DFT results

Within r2SCAN meta-GGA, an O atom (bonded to 3 In and 1 Zn; 3.73 Å from the defect) at interstitial H (charge +1; as a hydroxyl; nearest metals Ga at 2.5 Å, In at 2.5 Å, In at 2.5 Å, Zn at 2.7 Å and In at 3.3 Å) in amorphous phase of In-Ga-Zn-O with 4:1:1 cation stoichiometry (remark: such values missed their lab check; a learned potential made the glass) is found to have a ¹⁷O NMR quadrupolar coupling parameter C_Q of 2.98 MHz and an electric-field-gradient (EFG) asymmetry η of 0.88.